Simulation summary

Calculations on a Ba$_{Al}$ center in aluminium nitride (AlN) with hybrid DFT (HSE06) (remark: this charge state isn't settled) yield a distance from the Ba atom to its nearest neighbour, N (charge +3) of 2.36 Å and a displacement of the Ba atom from the lattice site (charge +3) of 0.02 Å.